First-principles data

[rev-vdW-DF2] hydrogen-terminated silicon (111) with one hydrogen atom on every surface atom, band of the Si-Si stretch of Si bonded to three C and Si (mixed with the motion of the slab's own bonds; one mode per cell) at the reacting site after the step Si-H* + SiMe3(NMe2) → Si-SiMe3* + HNMe2, 1.2 nm² per periodic cell (remark: the product may have lower forms): mean length of the stretching bonds = 2.397 Å
[rev-vdW-DF2] amorphous SiO₂ slab bearing 4.1 OH per square nanometer of surface, band of the symmetric Si-O stretch of O bonded to C and Si (mixed with the skeletal bend at Si bonded to C and three O; Si-C stretch of CH2 bonded to C and Si; one mode per cell) at the reacting site after the step O-H* + Si(nPr)(OMe)3 → O-Si(nPr)(OMe)2* + MeOH, 1.5 nm² per periodic cell (remark: one small patch, and a learned potential made the glass; the product may have lower forms): mean length of the stretching bonds = 1.655 Å